DFT results

At the HSE06 level, a Ga-for-P substitution in zinc-blende indium phosphide (charge -1, spin 1/2, about C1 symmetry, nucleus: P with 4 In at 2.56 to 2.58 Å, 4.21 Å from the atom with the most spin) (remark: the isotropic part lacks core polarization) shows a ³¹P HFC A_xx (principal value of smallest magnitude) of 58.4 MHz, an intermediate-magnitude principal value of the ³¹P hyperfine tensor of 60.5 MHz and a largest-magnitude principal value of the ³¹P hyperfine tensor of 126 MHz.

According to r²SCAN, an O atom (bonded to 1 In and 2 Ga; 3.32 Å from the defect) at an O vacancy (charge +2; the missing O was bonded to 1 In, 2 Ga and 1 Zn; nearest metals In at 2.2 Å, Ga at 2.3 Å, Ga at 2.3 Å, Zn at 2.4 Å and Ga at 3.2 Å) in amorphous 1:2:1 indium-gallium-zinc oxide (remark: not checked against measurements; a learned potential made the glass; includes a lasting rearrangement of the glass; without the cell's charged background, about 0.2 eV higher per unit of positive charge; with the core hole its sign may differ) has an O 1s XPS binding energy shift (initial-state approximation) referenced to the mean of all O sites in the defect-free film of 0.12 eV and a defect-induced initial-state shift in the O 1s binding energy of the same atom of -0.33 eV.

At the harmonic transition-state theory on RPBE//rev-vdW-DF2 level, SiH3N(C(CH3)(NCH3))(CH3)* → SiH2N(C(CH3)(NCH3))(CH3)* + H* on the Co/Si-terminated CoSi2(110) surface (remark: it probably has a faster way to split; the reactant is unbound in this method, so this means little) shows a log10 of the forward rate constant in s⁻¹ at 200 °C of 10.6, a log10 of the forward rate constant in s⁻¹ at 300 °C of 11.0 and a log10 of the forward rate constant in s⁻¹ at 400 °C of 11.2.

According to HSE06 on r2SCAN+rVV10 geometries, perovskite-type BaTiO3 incorporating 1 Ga on the Ti sublattice and 1 H in the interstices per 8 formula units (lowest arrangement found, stress-free, space group P1) (remark: not checked against measurements) has a computed bandgap energy of 3.6 eV.

At the r2SCAN + one-dimensional multiphonon theory with HSE06 coupling level, a N-for-O substitution paired with an O vacancy in beta-gallium oxide [C2/m, monoclinic] (on the O site with 4 Ga neighbours at a mean 2.01 Å and the O site with 3 Ga neighbours at a mean 1.87 Å, net spin 1 μB at charge 0 and 0 μB at charge -1, in a metastable form at charge 0) (remark: one charge is never the lowest (negative U); such values missed their lab check badly, and real capture can be far faster) shows a direct nonradiative multiphonon electron capture cross section at T = 300 K, initial charge state 0 of 7.6e-14 cm².

At the r2SCAN+rVV10 on rescaled rev-vdW-DF2 geometries level, outward transport of hydrogen atoms at the Mo3Si (110) facet terminated by silicon (the most weakly bound atom of an adsorbed layer of 10.3 H atoms/nm² (7 per cell), with the others left on the surface, from its most stable site 2.15 to 4.3 Å deep to that up to 2.15 Å deep) (remark: not checked against measurements) shows an overall ΔE‡ (no ZPE correction) of 0.35 eV.

At the r²SCAN level, an In atom (with a share of the trapped electrons; neighbours O at 2.18, 2.19, 2.19, 2.21 and 2.53 Å; nearest metal In at 2.86 Å; 3.7 Å from the defect) at interstitial H (charge -1; as a hydroxyl; nearest metals Ga at 2.5 Å, Ga at 2.6 Å, Ga at 2.8 Å, Ga at 3.0 Å and Ga at 3.2 Å) in indium gallium oxide (amorphous, 1 In per 5 Ga) (remark: such values missed their lab check, which had only other elements; a learned potential made the glass; metals trap two of the electrons, and in HSE06 such forms are almost never as stable as charge +1; includes a lasting rearrangement of the glass) shows a ¹¹⁵In NQCC (C_Q) of 185 MHz and a quadrupolar asymmetry parameter η_Q of 0.53.

According to HSE06, vanadium (V, which isn't a vacancy) on Al's site in AlSb [F-43m] (remark: this method missed its lab check) has a highest stable charge state of 0.00 e and a lowest value of q among the stable charge states of -1 e.

At the r2SCAN on r2SCAN+rVV10 geometries level, a C atom (in C4H9O2Sb; bonded to H, O and C) of the adsorbed product of the step O-Sb(OEt)2* + H → O-Sb(OEt)(OCHMe)* + H2 (earlier: Sb(OEt)3 binds at O-H and loses OEt as EtOH) on (101) surface of α-cristobalite SiO2 with a single-silanol density of 4.9 nm⁻² (coverage 0.61 per nm²) (remark: the product may have lower forms) shows a ground-state partial charge on C from Bader analysis of 0.47 e and a local spin magnetic moment on C in the ground state of 0.43 μ_B.

At the HISS level, an O vacancy with added NH near the interface of Al2SiO5 on GaN(0001) (0.8 Å into the amorphous Al2SiO5 from interface 1, the Ga face, (0001), of GaN against Al2SiO5) (remark: one site in one model; shallow levels aren't counted) shows a q(E_F = E_VBM), GaN of 2 e and an equilibrium charge state with E_F at the conduction band edge of GaN of 0.00 e.

According to r²SCAN, an extra Rh atom in hydrogenated amorphous silicon, with 10% H (charge -1, mean over cells' lowest sites) (remark: this method missed its lab check; a learned potential made the glass) has a shortest interatomic distance from Rh of 2.25 Å.

According to PBEsol on HSE06 geometries, a Zr-for-Hf substitution paired with interstitial O in polar orthorhombic hafnium oxide [Pca2_1, orthorhombic] (charge +1, spin 1/2, about C1 symmetry, nucleus: O with 3 Hf at 2.06 to 2.15 Å, 2.54 Å from the atom with the most spin) (remark: this charge is never the stable one; the electron may be partly the host's own) has an isotropic ¹⁷O HFCC of -7.04 MHz, a ¹⁷O dipolar hyperfine coupling T (A∥ = a_iso + 2T) of -8.20 MHz, a C_Q(¹⁷O) of 2.22 MHz and a Voronoi spin population of the atom of 0.051 electrons.

At the HSE06 on r2SCAN geometries level, an O atom (bonded to 4 Zn; 3.58 Å from the defect) at interstitial H (charge -1; as a hydroxyl; nearest metals Zn at 2.4 Å, Zn at 2.5 Å, Zn at 2.5 Å, Zn at 2.6 Å and Ga at 2.8 Å) in gallium zinc oxide (amorphous, 1 Ga per 5 Zn) (remark: such values missed their lab check; a learned potential made the glass; metals trap two of the electrons, and in HSE06 such forms are almost never as stable as charge +1; includes a lasting rearrangement of the glass) shows a ¹⁷O quadrupole coupling constant (C_Q) of -2.34 MHz.

According to r2SCAN-D4/SMD//B3LYP-D4, the aqueous-phase oxidation of Si(GeH3)(OH)2-GeH3 (a cluster representing SiGe) at the Si-Ge bond by the HO2⁻ ion (4 further explicit waters, etchant at 1 mol/L, multistep oxidation) (remark: this method missed its lab check; the change with temperature is unreliable; ωB97M-V's barriers for Ge and SiGe are far above those from measured etch rates) has a decadic logarithm of the Eyring–Polanyi rate per bond in s⁻¹ at 80 °C with etchant at 1 mol dm⁻³ of 6.9.

According to PBEsol on rescaled r2SCAN geometries, an isolated [001] wire in vacuum, 0.59 nm in diameter, of zirconium disilicide (ZrSi2) [Cmcm, orthorhombic] (6 atoms per repeat, as Zr2Si4) (remark: not checked against measurements) has an excess energy with respect to bulk at 0 K of 1.262 eV atom⁻¹ and a surface excess energy based on nominal area at 0 K of 1.81 J/m².

According to r2SCAN with semicore states, a Ga atom (bonded to 5 O at 1.86 to 2.14 Å) in indium gallium oxide (amorphous, 1 In per 2 Ga) (defect-free, quenched sample 5) (remark: such values missed their lab check; a learned potential made the glass; the sign means little, as η is near 1) has a quadrupole interaction constant C_Q of the ⁷¹Ga nucleus of 21.7 MHz.

According to optB86b-vdW on r2SCAN geometries, vacancy-mediated migration of Cd in titanium carbide (TiC) [Fm-3m, cubic] (on C's site, paired with a vacancy of C) (remark: not checked against measurements) has an impurity–vacancy binding energy (positive if attractive) of 0.13 eV.

According to r²SCAN, O segregated at the Σ5 (310)[001] symmetric tilt grain boundary in bcc W (one solute atom per 0.79 nm²) (remark: not checked against measurements) has a free-surface segregation energy from an interstitial site in bulk W (negative if bound), solute left where the cleavage finds it of -5.48 eV.

At the HSE06 level, substitutional defect Sb_S in an unsupported GaS sheet one monolayer thick (remark: such sites, shapes and spins missed their lab check) shows a net spin magnetic moment (q = +1) of 0.0 μ_B, a Sb–Ga bond length to the nearest neighbor (q = +1) of 2.47 Å, an atomic charge of Sb by Bader partitioning, total charge +1 of -0.47 e, a net spin magnetic moment (q = 0) of 1 μ_B, a Sb–Ga bond length to the nearest neighbor (q = 0) of 2.57 Å and an atomic charge of Sb by Bader partitioning, total charge 0 of -0.24 e.

According to HSE06, an Er-for-Al substitution in Al7ScN8 [Cm, monoclinic] (an ordered alloy, on the 2a site with 4 N neighbours at a mean 1.91 Å) (remark: this charge state isn't settled) has a nearest-neighbor Er-N distance (charge state 0) of 2.16 Å and a magnitude of the Er displacement from its lattice site for defect charge 0 of 0.06 Å.

According to PBEsol, grain-boundary diffusion of Ta along the (20-21)[1-210] symmetric tilt boundary of hcp Ru (remark: the same calculation in r2SCAN missed its lab check) has a migration energy of the Ta–vacancy pair on Ru sites along [1-210] of 2.20 eV and a migration energy of the Ta–vacancy pair on Ru sites along [10-1-4] of 3.48 eV.

At the PBEsol on HSE06 geometries level, an Ir-for-Zn substitution in wurtzite zinc oxide (charge +2, spin 1/2, about Cs symmetry, nucleus: Ir with 5 O at 1.92 to 2.07 Å, part of the defect and with the most spin) (remark: transition-metal guests' couplings missed their lab check; sensitive to the k-mesh; much of the isotropic part may be the PAW potential's error; the PAW potential made test molecules' isotropic parts too large; rough, as it's sensitive to the k-mesh; the orbital term is left out, and may be large; the isotropic part lacks core polarization) shows a Fermi contact hyperfine coupling of ¹⁹³Ir of 31.4 MHz.

At the PBE0-D3(BJ)//ωB97X-D3(BJ) level, the gas-phase dissociative ionization e⁻ + MnCp(CO)(CNMe) → MnCp(CO)⁺ + CNMe + 2 e⁻ (CNMe: methyl isocyanide) (remark: not checked against measurements; a ground state's spin is unsure) shows a 0 K thermochemical limit for the reaction of 7.34 eV.

At the r2SCAN+rVV10 level, the reaction N(g) → N(surface) on initially clean Mo(211) after adsorption of 16.5 N atoms per nm² (0.97 nm² cell) (remark: this method missed its lab check; a rebuilt layer, which a real surface needn't reach; its electronic state is in doubt; r2SCAN+rVV10's magnetism here may be an artefact) shows a coverage-averaged reaction energy, 0 → this coverage of -6.15 eV.